{"compound": "monoclinic Ag3CuRh2O6", "space_group": "C2/m", "method": "r²SCAN", "G [GPa]": 38.0, "Young's modulus (Y) [GPa]": 105, "Poisson ratio (ν)": 0.39, "crystal density [g/cm^3]": 7.68, "modulus of hydrostatic compression [GPa]": 151, "universal anisotropy": 4.2}